Computed values

Task: estimate the DFT-r2SCAN result for Hf4InSn (space group Cmmm).
Answer: CIE L* 79, a* (CIELAB colour) 2, b* 5 and C* 6

Task: estimate the r²SCAN+rVV10 result for Cs3Mg2Br5Cl2 (space group I4/mmm).
Answer: ⟨q_Bader⟩(Cs) 0.86 e, ⟨q_Bader⟩(Mg) 1.73 e, ⟨q_Bader⟩(Br) -0.85 e and ⟨q_Bader⟩(Cl) -0.88 e